When Sn₂BeMgP₄ (I4̄) is calculated with r²SCAN, the magnetic moment is 0.0 μB per atom.

When Nd₂CaB₁₅H₂ (I4/mmm) is calculated with r²SCAN (remark: 4f moments left out), the magnetic moment is 0.0 μB per atom.

We ran r²SCAN on Sn₆NiTm₂ (Cmmm) (remark: 4f moments left out) and found that its magnetic moment is 0.0 μB per atom.

When ordered Dy₅Se₅.₅S₁.₅ (P2/m) is calculated with r2SCAN+rVV10 (remark: 4f moments left out), the magnetic moment is 0.0 μB per atom.

When MgSc₃C (Pm3̄m) is calculated with LDA (remark: the magnetic order is undecided), the magnetic moment is 0.1 μB per atom.

We ran r2SCANh on GaHg₂RbO₄ (P4₂/n) and found that its magnetic moment is 0.0 μB per atom.

We ran r2SCAN+rVV10 on DyHS (P6₃/mmc) (remark: 4f moments left out) and found that its magnetic moment is 0.0 μB per atom.

We ran r2SCAN+rVV10 on ordered NaSn₀.₅Ge₀.₅Br₃ (R3) and found that its magnetic moment is 0.0 μB per atom.

We ran r2SCAN+rVV10 on RbK2Bi3S6 (P-3m1) and found that its magnetic moment is 0.0 μB per atom.

When Mn₂Cu₆S₅ (Cc) is calculated with r²SCAN, the magnetic moment is 0.0 μB per atom.

When Ir3Si2 (R-3c) is calculated with r²SCAN, the magnetic moment is 0.0 μB per atom.

When Al₂GeTe₄ (R3̄m) is calculated with HSE06+D3, the magnetic moment is 0.0 μB per atom.

We ran r²SCAN on breithauptite (NiSb) (P6₃/mmc) and found that its magnetic moment is 0.0 μB per atom.

We ran r²SCAN on Sn₂Ge (I4₁/amd) and found that its magnetic moment is 0.0 μB per atom.

When LuBO₃ (P6̄2c) is calculated with r²SCAN, the magnetic moment is 0.0 μB per atom.

We ran HSE06 on SnTa4O11 (P2/c) and found that its magnetic moment is 0.0 μB per atom.